DFT results

C12H14CdCl2N2 (#14) | r2SCAN+rVV10 | electron effective mass in a direction tilted 9 degrees from the c axis: 2.2 m_0 | electron effective mass at 9° from the normal to the bc plane: 4.1 m_0 | electron effective mass along b: 9.8 m_0
C2Ca6CoN7 (#18) | DFT (r2SCAN) | me*[001]: 0.31 m_0 | effective mass of electrons along the crystallographic a axis: 2.4 m_0 | electron effective mass along b: 4.5 m_0
thallous oxide (#166) | r2SCAN+rVV10 | conduction-band effective mass parallel to the ab plane: 0.15 m_0 | me*[001]: 0.27 m_0
Ba4Ge2Se3Te5 (#1) | r2SCAN+rVV10 | me*[001]: 0.32 m_0 | effective mass of electrons along the crystallographic a axis: 0.58 m_0 | effective electron mass along b*: 22 m_0
GeI2Sr4Te (#10) | r2SCAN+rVV10 | electron effective mass along b: 0.25 m_0 | [101]-direction electron mass: 0.31 m_0 | [10−1]-direction electron mass: 1.5 m_0
H5IRb6 (#12) | r2SCAN+rVV10 | electron effective mass at 5° from the normal to the bc plane: 1.3 m_0 | electron effective mass in a direction tilted 5 degrees from the c axis: 1.5 m_0 | electron effective mass along b: 2.4 m_0
C11H10Cl4N2Pd (#2) | r2SCAN+rVV10 | me* at 10° from [101]: 3.9 m_0 | me* at 19° from [10−1]: 12 m_0 | effective electron mass at 12° to the b* axis: 38 m_0
Cs2HgRb2Sb2 (#166) | r2SCAN+rVV10 | conduction-band effective mass parallel to the ab plane: 0.30 m_0 | me*[001]: 0.29 m_0
AcF6Ga (#166) | DFT (r2SCAN) | conduction-band effective mass parallel to the ab plane: 0.50 m_0 | me*[001]: 0.47 m_0
Tl2CdCl2F2 (I4/mmm) | DFT (r2SCAN) | conduction-band effective mass parallel to the ab plane: 0.86 m_0 | me*[001]: 0.25 m_0
Bi4Ni4Zr3 (#121) | DFT (r2SCAN) | conduction-band effective mass parallel to the ab plane: 0.89 m_0 | me*[001]: 0.58 m_0
GdO3V (#7) | r2SCAN+U | me*[001]: 0.72 m_0 | electron effective mass along b: 1.4 m_0 | effective mass of electrons along the crystallographic a axis: 15 m_0